DFT results

DFT-PBE run on CrBaSeS (P2_1/m, No. 11) finished: magnetic moment = 0.00 μB/atom
DFT-r2SCAN run on Eu2LiN (P-3m1, No. 164) finished: magnetic moment = 0.00 μB/atom
DFT-HSE06 run on BiGeSbO6 (P312, No. 149) finished: magnetic moment = 0.00 μB/atom
r2SCANh run on LaSrF5 (P4/mmm, No. 123) finished: magnetic moment = 0.00 μB/atom
r2SCAN+U run on NiBa3O4 (R3c, No. 161) (remark: the magnetic order is undecided) finished: magnetic moment = 0.25 μB/atom
DFT-r2SCAN run on Co2U3Ge7 (Cmmm, No. 65) finished: magnetic moment = 0.00 μB/atom
DFT-HSE06 run on TaHfLaO6 (Cm, No. 8) finished: magnetic moment = 0.00 μB/atom
r2SCAN+U run on HfMnLi2F8 (I-4, No. 82) (remark: the magnetic order is undecided) finished: magnetic moment = 0.42 μB/atom
DFT-r2SCAN run on Pb2Li10O7 (C2/m, No. 12) finished: magnetic moment = 0.00 μB/atom
DFT-PBE run on CrB3 (R-3m, No. 166) finished: magnetic moment = 0.00 μB/atom
DFT-r2SCAN run on PtOs2Re2 (P6_3/mmc, No. 194) finished: magnetic moment = 0.00 μB/atom
r2SCAN+rVV10 run on Sr2CoO3Cl (Pmmn) finished: magnetic moment = 0.00 μB/atom
r2SCANh run on Al2Ag3Te4I (I-4m2, No. 119) finished: magnetic moment = 0.00 μB/atom
r2SCAN+rVV10 run on W2N3 (R-3m, No. 166) finished: magnetic moment = 0.00 μB/atom
DFT-r2SCAN run on Ni2CoGaSe4 (P1) finished: magnetic moment = 0.00 μB/atom
DFT-r2SCAN run on BeRu3LuB (P-6m2, No. 187) finished: magnetic moment = 0.10 μB/atom
DFT-PBE run on Be7Sc6Si5 (P-62m, No. 189) finished: magnetic moment = 0.00 μB/atom
DFT-r2SCAN run on Na4GeO4 (P-1, No. 2) finished: magnetic moment = 0.00 μB/atom
r2SCAN+rVV10 run on HfCuTlSe3 (Cmcm, No. 63) finished: magnetic moment = 0.00 μB/atom
DFT-r2SCAN run on Ir3Os4Ta (P-6m2, No. 187) finished: magnetic moment = 0.00 μB/atom
DFT-r2SCAN run on ZrOSe (P2_13, No. 198) finished: magnetic moment = 0.00 μB/atom
DFT-r2SCAN run on Ru4ScSi3 (P4/mmm, No. 123) finished: magnetic moment = 0.00 μB/atom
DFT-PBE run on BiAs (Fm-3m, No. 225) finished: magnetic moment = 0.00 μB/atom
DFT-r2SCAN run on RbGeCl3 (R3c) finished: magnetic moment = 0.00 μB/atom